r2SCAN run on initially bare Si(111), with adatoms and rest atoms (2×2), then modified (added H: 15.6 per nm²), recoil ejection of SiH3 from the surface, kick along the outward normal to the group SiH3 as a whole, which has 1 Si-Si bond to the surface and whose Si lies 0.73 Å below the highest atom, 1.54 nm² cell at 0 K finished: length of its Si-Si bond to the surface (before the kick) = 2.35 Å, mean Si-H bond length within the group (before the kick) = 1.49 Å, total Bader charge of the group (before the kick) = 0.00 e